DFT results

the Ru-Pt-Ag compound Ru₃Pt₂Ag (Cm) (ε_biax = -1% in the (001) plane) was studied in r2SCAN, where its near-Fermi-level density of states (DOS, window half-width ≈ 0.2 eV) equals 1.042 states/eV per atom, its strain energy equals 4.703 meV atom⁻¹ and its average in-plane stress (σ_xx + σ_yy)/2 (tensile > 0) equals -5.241 GPa.

Within BEEF-vdW, BiSe₃Te (P2₁/m) is found to have a mean atomic volume of 34 Å^3/atom.

Within optB88-vdW, the Pt-Pd compound Pt₇Pd₂ (P3̄1m) (remark: doubtful: it includes the strain energy of another functional's geometry) is found to have a ΔE_f of 0.0 eV/atom.

Within PBEsol, the Mn-Pt-Pd compound Mn₆PtPd (Fm3̄m) is found to have a theoretical band gap E_g of 0.0 eV.

Within r2SCAN, the zirconium tin silicide Zr₅SnSi₂ (I4/mcm) (lattice fixed to that of Ti₅SnSi₂) is found to have an average nearest-neighbor distance of 2.590 Å and a first-shell ⟨d⟩ at the Zr site of 2.820 Å.

the Ti-Co compound Ti₂Co₇ (Fmmm) was studied in r2SCAN (remark: doubtful), where its magnetic moment equals 1.1 μB/atom.

Within HSE06, TiNbCo5Pt (Pmm2) is found to have a theoretical band gap E_g of 0.0 eV.

C2MgN2Se2 (P21/c) was studied in rVV10 (remark: doubtful), where its hole effective mass (harmonic mean over directions) equals 0.937 m_0.

the palladium silicide Pd₅Si₂ (C2/c) (under 8 GPa) was studied in r²SCAN-L, where its near-Fermi-level density of states (DOS, window half-width ≈ 0.4 eV) equals 0.314 states/eV per atom.

Within r2SCAN, the W-Mo-Co compound WMoCo₆ (P6̄m2) is found to have a mass per unit volume of 11.57 g cm⁻³, an average nearest-neighbor distance of 2.482 Å, a unit-cell parameter a of 5.052 Å, a lattice constant c of 4.114 Å and an average distance from the W site to its 12 nearest neighbors of 2.534 Å.

Within MACE-MPA-0 (machine-learned potential), the magnesium ruthenium oxide Mg₂Ru₃O₈ (C2/m) (remark: without LO-TO splitting) is found to have a maximum zone-center phonon frequency (no LO-TO splitting) of 673 cm-1.

NaCl-type BrK (-3% uniaxial strain parallel to [111]) was studied in r2SCAN, where its strain energy equals 1.566 meV atom⁻¹ and its longitudinal stress in uniaxial tension (+) or compression (−) equals -0.401 GPa.

Within PBEsol, the gold copper bromide AuCuBr₆ (P3) is found to have a ΔE_f of -0.2 eV/atom.

the Co-Ni-Sn compound Co₅NiSn₆ (Cmmm) was studied in SOGGA11 (remark: doubtful: it includes the strain energy of another functional's geometry), where its ΔE_f equals 0.0 eV/atom.

the Al-Ni-Ga compound AlNi₆Ga (P4/mmm) was studied in PBEsol, where its ΔE_f equals -0.4 eV/atom.

Within PBEsol, Re₂STa₂Te₇ (P3m1) is found to have a near-Fermi-level density of states (DOS, window half-width ≈ 0.4 eV) of 0.750 states/eV per atom, a spin polarisation near the Fermi level of 4.84 % and a maximum site-projected spin moment of 0.343 μB.